{"formula": "WOCl4/Si(100) adsorption system, bare p(2×2) substrate with buckled dimers", "case": "intact molecule, surface coverage 0.85 nm^-2", "xc": "RPBE-D3//r2SCAN+rVV10", "remark": "the same calculation in r2SCAN+rVV10 missed its lab check; its spin isn't that in which it was relaxed; not fully relaxed; at best metastable, as a reacted form is lower in r2SCAN+rVV10", "Ead (negative values indicate attraction to the surface) [eV]": -1.72}
{"formula": "atomic Br adsorbed on hydroxylated α-Al2O3(0001), with 15.3 bridging OH per nm²", "case": "coverage of 0.73 × 10¹⁴ cm⁻²", "xc": "rev-vdW-DF2//r2SCAN+rVV10", "remark": "not checked against measurements", "Ead (negative values indicate attraction to the surface) [eV]": -1.02, "E(adsorbate/surface) − E(surface) − ½E(Br2) [eV]": 0.22}
{"formula": "BuNH2 adsorbed on bare W(110)", "case": "intact molecule, surface coverage 0.88 nm^-2", "xc": "vdW-DF2", "remark": "the same calculation in r2SCAN+rVV10 missed its lab check", "Ead (negative values indicate attraction to the surface) [eV]": -1.19}
{"formula": "XeF2 on a hydroxylated hexagonal La2O3(0001) slab with 10.0 surface OH per nm²", "case": "intact molecule, surface coverage 0.83 nm^-2", "xc": "ωB97M-V//r2SCAN+rVV10", "remark": "not checked against measurements; one of several forms of this termination; the surface is metastable, as it has a lower form; at best metastable, as a reacted form is lower in r2SCAN+rVV10", "Ead (negative values indicate attraction to the surface) [eV]": -0.46}
{"formula": "H2O on the (101) surface of α-cristobalite SiO2 carrying 4.9 F atoms per nm²", "case": "intact molecule, surface coverage 0.61 nm^-2", "xc": "RPBE-D3//r2SCAN+rVV10", "remark": "not checked against measurements", "Ead (negative values indicate attraction to the surface) [eV]": -0.24}
{"formula": "atomic N adsorbed on bare RuO2(110)", "case": "coverage 0.85 per nm²", "xc": "rev-vdW-DF2", "remark": "the same calculation in r2SCAN+rVV10 missed its lab check; at best metastable, as a reacted form is lower in r2SCAN+rVV10", "Ead (negative values indicate attraction to the surface) [eV]": -4.00, "E(adsorbate/surface) − E(surface) − ½E(N2) [eV]": 1.16}
{"formula": "AlMe3 adsorbed on GaN(0001), with H on three in four of the top Ga atoms", "case": "intact molecule, surface coverage 0.95 nm^-2", "xc": "rev-vdW-DF2//r2SCAN+rVV10", "remark": "not checked against measurements; the slab has an unscreened polarization field; counts from the monomer, though the vapour can be largely dimers; a bond of the surface opens", "Ead (negative values indicate attraction to the surface) [eV]": -1.29}
{"formula": "CH3Br adsorbed on Mo(321)", "xc": "RPBE//rev-vdW-DF2", "remark": "the same calculation in rev-vdW-DF2 missed its lab check", "adsorption energy, with more negative values meaning stronger binding [eV]": -0.41, "ΔEf (vs. CH4(g), HBr(g), H2(g)) [eV]": 0.43}
{"formula": "HCl on CsCl-type RuSi(110) terminated by both Ru and Si", "xc": "r2SCAN+rVV10//rev-vdW-DF2", "remark": "the same calculation in rev-vdW-DF2 missed its lab check", "adsorption energy, with more negative values meaning stronger binding [eV]": -0.33}
{"formula": "SiH3 on clean Co(0001)", "case": "intact molecule, surface coverage 1.19 nm^-2", "xc": "rev-vdW-DF2", "remark": "the same calculation in r2SCAN+rVV10 missed its lab check", "Ead (negative values indicate attraction to the surface) [eV]": -3.31}
{"formula": "SiH3Br on Si-terminated tetragonal WSi2(112)", "xc": "optB88-vdW//rev-vdW-DF2", "remark": "the same calculation in rev-vdW-DF2 missed its lab check", "adsorption energy, with more negative values meaning stronger binding [eV]": -0.45, "ΔEf (vs. SiH4(g), HBr(g), H2(g)) [eV]": -1.21}
{"formula": "atomic O on H/Ge(100)-(2×1) with a single H bonded to every dimer atom", "case": "coverage of 0.78 × 10¹⁴ cm⁻²", "xc": "ωB97M-V//r2SCAN+rVV10", "remark": "not checked against measurements; at best metastable, as a reacted form is lower in r2SCAN+rVV10; a bond of the surface opens", "Ead (negative values indicate attraction to the surface) [eV]": -5.27, "E(adsorbate/surface) − E(surface) − ½E(O2) [eV]": -2.59}
{"formula": "O2 on clean Pd(111)", "case": "intact molecule, surface coverage 0.95 nm^-2", "xc": "vdW-DF2", "remark": "the same calculation in r2SCAN+rVV10 missed its lab check", "Ead (negative values indicate attraction to the surface) [eV]": -0.92}
{"formula": "Ru(CH2CHCHCH2)(PhEt) adsorbed on Ru(0001) precovered with 1.3 PhEt per nm²", "case": "1.59 nm² cell, PhEt: ethylbenzene", "xc": "RPBE//rev-vdW-DF2", "remark": "the same calculation in rev-vdW-DF2 missed its lab check on clean surfaces", "adsorption energy, with more negative values meaning stronger binding [eV]": 0.71, "ΔE_ads relative to the clean surface (positive = weaker adsorption) [eV]": 1.12}
{"formula": "NO adsorbate on a clean AlN(10-10) substrate", "case": "intact molecule, surface coverage 1.08 nm^-2", "xc": "rev-vdW-DF2//r2SCAN+rVV10", "remark": "not checked against measurements", "Ead (negative values indicate attraction to the surface) [eV]": -1.46}
{"formula": "SiBr4 adsorbed on Si-terminated NbSi2(10-12)", "xc": "RPBE//rev-vdW-DF2", "remark": "the same calculation in rev-vdW-DF2 missed its lab check", "adsorption energy, with more negative values meaning stronger binding [eV]": 0.27, "ΔEf (vs. HBr(g), SiH4(g), H2(g)) [eV]": -2.37}
{"formula": "SiH3(NiPr2) adsorbed on bare monoclinic ZrO2(-111)", "case": "coverage 0.75 per nm², intact", "xc": "HSE06-D3//r2SCAN+rVV10", "remark": "not checked against measurements", "Ead (negative values indicate attraction to the surface) [eV]": -1.58}
{"formula": "Br(ads) on bare Rh(111), atomic adsorption", "case": "coverage of 1.01 × 10¹⁴ cm⁻²", "xc": "r2SCAN+rVV10", "remark": "this method missed its lab check", "Ead (negative values indicate attraction to the surface) [eV]": -3.62, "E(adsorbate/surface) − E(surface) − ½E(Br2) [eV]": -2.45}
{"formula": "SiH3Br/C54-TiSi2(111) (Si-terminated)", "xc": "optB88-vdW//rev-vdW-DF2", "remark": "the same calculation in rev-vdW-DF2 missed its lab check; a pose with a barely broken bond is lower; some starts fell apart, so it may be short-lived", "adsorption energy, with more negative values meaning stronger binding [eV]": -0.39, "ΔEf (vs. SiH4(g), HBr(g), H2(g)) [eV]": -1.15}
{"formula": "H2O* on diamond(100)-2×1 with singly H-terminated dimer atoms", "case": "intact molecule, surface coverage 0.99 nm^-2", "xc": "rev-vdW-DF2//r2SCAN+rVV10", "remark": "not checked against measurements", "Ead (negative values indicate attraction to the surface) [eV]": -0.11}
{"formula": "TiCl4 adsorbed on bare Cu2O(111)", "case": "coverage 0.81 per nm², intact", "xc": "rev-vdW-DF2//r2SCAN+rVV10", "remark": "not checked against measurements; distant slab atoms move, so it may depend on the cell's size; the surface is metastable, as it has a lower form", "Ead (negative values indicate attraction to the surface) [eV]": -2.71}
{"formula": "AlMe3 adsorbed on β-Si3N4(0001) with 6.0 Si-H and 6.0 NH per nm²", "case": "coverage 0.67 per nm², intact", "xc": "ωB97M-V//r2SCAN+rVV10", "remark": "not checked against measurements; counts from the monomer, though the vapour can be largely dimers", "Ead (negative values indicate attraction to the surface) [eV]": -1.06}
{"formula": "InMe3 adsorbed on aminated monoclinic HfO2(001), with 3.8 bridging NH2 and 3.8 bridging OH per nm²", "case": "intact molecule, surface coverage 0.95 nm^-2", "xc": "ωB97M-V//r2SCAN+rVV10", "remark": "not checked against measurements; the surface is metastable, as it has a lower form", "Ead (negative values indicate attraction to the surface) [eV]": -1.22}
{"formula": "acetic acid adsorbed on hydroxylated wurtzite ZnO(10-10), with 3.0 terminal OH, 3.0 bridging OH and 3.0 H2O per nm²", "case": "intact molecule, surface coverage 0.75 nm^-2", "xc": "r2SCAN+rVV10", "remark": "not checked against measurements; at best metastable, as a reacted form is lower in r2SCAN+rVV10", "Ead (negative values indicate attraction to the surface) [eV]": -0.89}
{"formula": "SiH4 adsorbed on fluorinated MgO(111), with 13.1 bridging F per nm²", "case": "intact molecule, surface coverage 1.09 nm^-2", "xc": "r2SCAN+rVV10", "remark": "not checked against measurements", "Ead (negative values indicate attraction to the surface) [eV]": -0.16}
{"formula": "EtSH adsorbed on bare bixbyite In2O3(111)", "case": "intact molecule, surface coverage 0.56 nm^-2", "xc": "rev-vdW-DF2//r2SCAN+rVV10", "remark": "not checked against measurements; at best metastable, as a reacted form is lower in r2SCAN+rVV10", "Ead (negative values indicate attraction to the surface) [eV]": -0.87}
{"formula": "AlCl3(ads) on Si0.5Ge0.5(100)-(2×1)-H, with two H per dimer, one on each atom", "case": "intact molecule, surface coverage 0.82 nm^-2", "xc": "RPBE-D3//r2SCAN+rVV10", "remark": "not checked against measurements; one random arrangement of the alloy; counts from the monomer, though the vapour can be largely dimers", "Ead (negative values indicate attraction to the surface) [eV]": -0.78}
{"formula": "TMA/GaAs(110) (clean surface)", "case": "intact molecule, surface coverage 0.74 nm^-2", "xc": "RPA+rSE@PBEsol//r2SCAN+rVV10", "remark": "not checked against measurements; counts from the monomer, though the vapour can be largely dimers", "Ead (negative values indicate attraction to the surface) [eV]": -1.14}
{"formula": "W(CO)6 adsorbed on TiN(111) with a full monolayer of NH at the next N lattice sites", "case": "intact molecule, surface coverage 1.08 nm^-2", "xc": "r2SCAN+rVV10", "remark": "not checked against measurements; an idealized termination", "Ead (negative values indicate attraction to the surface) [eV]": -0.47}
{"formula": "NH3(ads) on Ir(111)", "xc": "r2SCAN+rVV10//rev-vdW-DF2", "remark": "the same calculation in rev-vdW-DF2 missed its lab check", "adsorption energy, with more negative values meaning stronger binding [eV]": -1.48}